Simulation summary

crystal  system  theory  remark  net s spin on the atom (in its PAW sphere) [electrons]  net p spin on the atom (in its PAW sphere) [electrons]  net d spin on the atom (in its PAW sphere) [electrons]
amorphous InGaZnO4 of low density (5.24 g/cm³)  In atom (neighbours O at 2.07, 2.08, 2.16 and 2.18 Å; nearest metal In at 3.15 Å; 1.9 Å from the defect) at an O vacancy (charge +1; the missing O was bonded to 2 In and 1 Ga; nearest metals In at 1.9 Å, In at 2.0 Å, Ga at 2.1 Å, Ga at 2.9 Å and In at 3.5 Å)  r²SCAN  a learned potential made the glass; this form is never the stable one in HSE06  0.034  0.044  0.016